Cs2NbOCl5 (space group I4mm) was studied in r2SCAN+rVV10, where its nearest-neighbour Nb–O distance equals 1.72 Å, its nearest-neighbour Nb–Cl distance equals 2.42 Å and its nearest-neighbour Cs–Cl distance equals 3.51 Å.
NiReF6 (space group P-1) was studied in r2SCAN+U+rVV10, where its E<sub>hull</sub> equals 200 meV/atom, its density equals 5.63 g/cm^3 and its ΔH<sub>f</sub> (incl. SOC) equals -2.094 eV atom⁻¹.